Simulation summary

SnBe$_{4}$As$_{11}$ [C2/m] | HSE06 | calculated direct band gap: 0.57 eV
SnBaSeS$_{2}$ [Pnma] | HSE06+D3 | calculated direct band gap: 1.69 eV | calculated band gap with SOC: 1.46 eV | calculated density: 5.46 g/cm3 | formation energy ΔE$_{cp}$ relative to the most competing phases: 1 meV atom⁻¹
Mg$_{2}$GeS$_{4}$ [Cmcm] | HSE06 | calculated direct band gap: 3.72 eV
GaCdBaCsTe$_{4}$ [C2/c] | HSE06 | calculated direct band gap: 1.69 eV | calculated density: 5.10 g/cm3 | formation energy ΔE$_{cp}$ relative to the most competing phases: 83 meV atom⁻¹
Ti2SnO6 [P-31m] | r²SCAN | calculated direct band gap: 2.86 eV
Zn3ZrTi2N6 [Pna21] | r2SCANh | calculated direct band gap: 3.89 eV | calculated band gap with SOC: 3.44 eV | calculated density: 5.20 g/cm3 | formation energy ΔE$_{cp}$ relative to the most competing phases: 23 meV atom⁻¹
BaB$_{3}$N$_{3}$F$_{2}$ [P321] | HSE06 | calculated direct band gap: 5.96 eV | calculated band gap with SOC: 5.88 eV
SnMgLi$_{2}$GeTe$_{4}$ [R3m] | HSEsol | calculated direct band gap: 1.05 eV | calculated band gap with SOC: 0.92 eV | calculated density: 5.31 g/cm3 | formation energy ΔE$_{cp}$ relative to the most competing phases: 54 meV atom⁻¹